Simulation summary

scandium indium gallium nitride ScInGa2N4 in No. 12 / PBEsol on HSE06 bands+SOC / directionally averaged electron mobility at 300 K: 1147 cm² V⁻¹ s⁻¹ / isotropically averaged hole mobility (T = 300 K): 157.1 cm² V⁻¹ s⁻¹
VRuPtPd intermetallic in No. 47 / HSE06 hybrid DFT / wavenumber of the lowest-lying optical phonon at the Brillouin zone centre (negative if imaginary): 36.80 cm⁻¹
cadmium mercury zinc sulfide CdHgZnS3 in No. 44 / DFT (PBEsol) (remark: doubtful) / mean electronic dielectric constant ε∞: 7.763 / mean phonon thermal conductivity κph at a temperature of 300 K: 2.444 W/m·K / average lattice thermal conductivity of the isotopically pure crystal at 300 K: 2.495 W/m·K / orientationally averaged refractive index in the long-wavelength limit: 2.786
palladium indium carbide Pd3InC in No. 221 / DFT (PBEsol) (remark: without LO-TO splitting) / highest phonon wavenumber at q = 0 (without LO–TO splitting): 443 cm⁻¹
CuSn2Sb in R-3m / PET-OMat-S (machine-learned potential) / heat of formation: 0.10 eV per atom
zirconium cobalt nickel silicide ZrCoNiSi2 in No. 119, -1% uniaxial strain along [001] / r2SCAN meta-GGA (remark: without LO-TO splitting) / highest phonon wavenumber at q = 0 (without LO–TO splitting): 506 cm⁻¹
rubidium calcium tin oxide Rb2CaSnO4 in No. 10 / r2SCAN+D3(BJ) / static k value: 11.5
NbSbP2O10 in No. 99 / DFT (PBEsol) (remark: doubtful) / direction-averaged hole mass mh (harmonic mean): 2.018 m0
MgAu2Al intermetallic in No. 123 / r2SCAN meta-GGA / heat of formation: -0.47 eV per atom
BaAl2O4 in Ama2, -1% biaxial strain in the (001) plane / DFT (PBEsol) / theoretical minimum vertical band gap: 3.942 eV; vs lab value: unstrained BaAl2O4 (P63): band gap = 5.8 eV (approximate)
Ta3Cu2 in I4/mmm / DFT (PBEsol) (remark: without LO-TO splitting) / highest phonon wavenumber at q = 0 (without LO–TO splitting): 204 cm⁻¹
Hg2Cd5S6Se in No. 44, -2% uniaxial strain along [100] / HSE06 hybrid DFT / volume per atom: 25.9 Å3/atom
PtCs2F2Br2 in No. 25 / r2SCAN meta-GGA (remark: without LO-TO splitting) / highest phonon wavenumber at q = 0 (without LO–TO splitting): 446 cm⁻¹
LiCu2Rh3S6 in R-3 / DFT (PBEsol) (remark: doubtful) / mean electronic dielectric constant ε∞: 37.18 / orientationally averaged refractive index in the long-wavelength limit: 6.098
magnesium zinc oxide MgZnO2 in No. 160, at 2.5 GPa / r2SCAN meta-GGA / volume per atom: 11.6 Å3/atom
Al3InP2Sb2 in No. 115 / HSE06 hybrid DFT / transverse sound velocity vt of the polycrystalline aggregate: 3.037 km/s / elastic-constant Debye temperature TD: 339.6 K
Zr3Ti3Al2Si in P-62m, on the lattice of Zr3Ti3Sn2Si / r2SCAN meta-GGA / mean nearest-neighbor separation: 2.757 angstrom / average distance from the Al site to its 9 nearest neighbors: 2.915 angstrom
TiAu2 in I4/mmm / r2SCAN+SOC / magnetization M: 0.16 Bohr magnetons per atom
cesium tin thallium chloride CsSnTlCl6 in No. 149 / HSE12 / theoretical Eg: 2.63 eV
ZrCo2Zn intermetallic in No. 139, on the lattice of VCo2Zn / TM / theoretical Eg: 0.00 eV
francium cadmium hydride Fr2CdH4 in No. 139 / r2SCAN meta-GGA (remark: doubtful: two programs disagree under PBEsol; without LO-TO splitting) / highest phonon wavenumber at q = 0 (without LO–TO splitting): 1095 cm⁻¹
Sc2Zn3Al in Cm / DFT-LDA / electronic density of states near the Fermi level (within about 0.2 eV): 0.734 states/eV per atom
Be2Ge2P3Sb in No. 5 / DFT (PBEsol) / heat of formation: -0.16 eV per atom
CsAlO2 (cesium aluminate) in No. 122, on the lattice of RbAlO2 / rVV10 / theoretical Eg: 4.89 eV
NbO (niobium monoxide) in No. 221, -1% uniaxial strain along [111] / DFT (PBEsol) / electronic density of states near the Fermi level (within about 0.2 eV): 0.375 states/eV per atom / free-carrier plasma energy averaged over all directions: 5.593 eV / ab-plane unscreened plasma frequency: 5.591 eV / ħω_p,c: 5.596 eV / (ρλ)_avg over directions: 10.04 10⁻¹⁶ Ω m² / resistivity–mean free path product in the basal plane: 10.00 10⁻¹⁶ Ω m²
Ti2GeO in No. 160 / DFT (PBEsol) (remark: without LO-TO splitting) / highest phonon wavenumber at q = 0 (without LO–TO splitting): 488 cm⁻¹
Ba2Ag5BiSe3S3 in Cm / PET-MAD-S 1.6+D3(BJ) (machine-learned potential) / B0: 52 GPa
Al5Ga2As4Sb3 in No. 160 / LC-ωPBE / theoretical Eg: 4.92 eV
Heusler SnPd2Sc, +2% uniaxial strain along [001] / r2SCAN+SOC / electronic density of states near the Fermi level (within about 0.2 eV): 0.452 states/eV per atom / average band velocity magnitude at EF: 5.170 10⁵ m/s
zinc gallium selenide ZnGa2Se2 in No. 166 / PBEsol0 / theoretical minimum vertical band gap: 2.129 eV
Ti2VW intermetallic in No. 225 / DFT-LDA (remark: doubtful) / volume per atom: 14.7 Å3/atom
half-Heusler MgPtSb in F-43m / HISS / volume per atom: 20.5 Å3/atom